DFT results

hybrid DFT (HSE06) run on AlNaTe₂ (space group No. 140), (110) slab, a half-occupied layer of Na termination above Te, from the bulk band edges finished: valence band maximum below the vacuum level = 4.30 eV
DFT (r2SCAN) run on Ba2SmNbO6 (space group Fm-3m), (100) surface, ending in O over 2 Ba, from the bulk band edges (remark: 4f levels left out) finished: valence band maximum below the vacuum level = 4.46 eV
DFT (r2SCAN) run on MnO₈Pd₂Zn₂ (space group No. 12), (310) slab, O termination above O, from the bulk band edges finished: valence band maximum below the vacuum level = 7.55 eV
r2SCAN+U run on Mn₃NbO₁₆P₄ (space group No. 1), (101) slab, 2 O termination above O, from the bulk band edges finished: valence band maximum below the vacuum level = 7.12 eV
hybrid DFT (HSE06) run on Dy₃InS₆ (space group No. 58), (010) slab, a half-occupied layer of In termination above S, from the bulk band edges (remark: 4f levels left out) finished: valence band maximum below the vacuum level = 6.70 eV
hybrid DFT (HSE06) run on Mg₃O₇Sn₂ (space group No. 36), (110) slab, O termination above Sn, O and MgO, from the bulk band edges finished: valence band maximum below the vacuum level = 7.97 eV
hybrid DFT (HSE06) run on Au₃F₈ (space group No. 14), (101̄) slab, F termination above AuF₂, F and Au, from the bulk band edges finished: valence band maximum below the vacuum level = 9.35 eV
DFT (r2SCAN) run on BaN₈Si₆ (space group No. 44), (110) slab, a half-occupied layer of Ba termination above N, from the bulk band edges finished: valence band maximum below the vacuum level = 4.12 eV
DFT (r2SCAN) run on M'-type O₄TaTm, (111̄) slab, O termination above 2 O, from the bulk band edges (remark: 4f levels left out) finished: valence band maximum below the vacuum level = 7.65 eV
DFT (r2SCAN) run on GeS₄Si (space group No. 82), (110) slab, Ge termination above S, from the bulk band edges finished: valence band maximum below the vacuum level = 6.16 eV
hybrid DFT (HSE06) run on BNa₂O₅U (space group No. 63), (100) slab, NaO termination above UO₃B, from the bulk band edges finished: valence band maximum below the vacuum level = 5.14 eV
r2SCAN+rVV10 run on Ge₅SeTe₄ (space group No. 12), (111̄) slab, a half-occupied layer of Se termination above Ge, from the bulk band edges finished: valence band maximum below the vacuum level = 4.31 eV
hybrid DFT (HSE06) run on Bi₂O₃ (space group No. 114), (100) slab, O termination above Bi and O, from the bulk band edges finished: valence band maximum below the vacuum level = 6.22 eV
DFT (r2SCAN) run on Ba2Y2O5 (space group C2/m), (001) surface, ending in half a plane of O over Ba, from the bulk band edges finished: valence band maximum below the vacuum level = 2.87 eV
DFT (r2SCAN) run on Ba2CuWO6 (space group I4/mmm), (001) surface, ending in half a plane of Ba over O, from the bulk band edges finished: valence band maximum below the vacuum level = 3.24 eV
DFT (r2SCAN) run on CdZnS2 (space group Pmc21), (100) surface, ending in CdS over ZnS, from the bulk band edges finished: valence band maximum below the vacuum level = 6.03 eV